First-principles data

AgCl(110) deposited on monoclinic Al2O3(100) by r2SCAN+rVV10 with HSE06 band edges -> valence band lineup (film measured from the substrate) 1.71 eV, conduction band lineup (film measured from the substrate) -2.57 eV
Lu2Si2O7(110) deposited on Si(111) by r2SCAN+rVV10 with HSE06 band edges -> valence band lineup (film measured from the substrate) -4.53 eV, conduction band lineup (film measured from the substrate) 1.08 eV
Pca21 HfO2(210) on P3221 SiO2(10-10) by r2SCAN+rVV10 with HSE06 band edges -> valence band lineup (film measured from the substrate) 0.748 eV, conduction band lineup (film measured from the substrate) -1.08 eV
C2/c BiVO4(010) on Ia-3 Lu2O3(100) by r2SCAN+rVV10 with HSE06 band edges -> valence band lineup (film measured from the substrate) -0.141 eV, conduction band lineup (film measured from the substrate) -2.72 eV
LiCl(100) deposited on PbSe(110) by r2SCAN+rVV10 with HSE06 band edges -> valence band lineup (film measured from the substrate) -3.03 eV, conduction band lineup (film measured from the substrate) 4.55 eV
MgIn2S4(100) deposited on MgSc2S4(100) by r2SCAN+rVV10 with HSE06 band edges -> valence band lineup (film measured from the substrate) -0.0880 eV, conduction band lineup (film measured from the substrate) 0.0307 eV
InP(110) deposited on NbFeSb(110) by r2SCAN+rVV10 with HSE06 band edges -> valence band lineup (film measured from the substrate) -0.812 eV, conduction band lineup (film measured from the substrate) -0.686 eV
SiO2(101) [I-42d] deposited on TeO2(101) by r2SCAN+rVV10 with HSE06 band edges -> valence band lineup (film measured from the substrate) -2.28 eV, conduction band lineup (film measured from the substrate) 1.42 eV